At the r2SCAN+rVV10 level, BCl3 adsorbed on hydroxylated tetragonal SrTiO3(001), SrO-ended, with 3.3 OH that bridge two Sr and 3.3 lattice OH per nm² (coverage 0.83 per nm², intact) (remark: the real surface's reconstruction is left out; the surface is metastable, as it has a lower form; at best metastable, as a reacted form is lower in r2SCAN+rVV10; a bond of the surface opens) shows a deformation energy of the substrate of 1.38 eV, an adsorbate distortion energy of 2.78 eV, an interaction term of the adsorption energy, with adsorbate and surface in their deformed geometries of -7.47 eV, a dispersion component of the adsorption energy from the nonlocal correlation functional of -0.40 eV, an adsorption ΔZPE of 0.03 eV and a highest harmonic vibrational frequency of the adsorbate of 1177 cm^-1.